First-principles data

| Compound | Symmetry | Functional | Formation energy from the elements [eV per atom] |
|---|---|---|---|
| monoclinic Hf<sub>3</sub>Ta<sub>2</sub>O<sub>11</sub> | P2<sub>1</sub>/c | HSE06 hybrid DFT | -3.3 |
| rhombohedral LiErTe<sub>2</sub> | R-3m | r2SCAN+rVV10 | -1.5 |
| orthorhombic Mg<sub>2</sub>RuH<sub>4</sub> | Cmcm | r2SCAN meta-GGA | -0.4 |
| LiC6Br | P-6 | r2SCAN+rVV10 | -0.4 |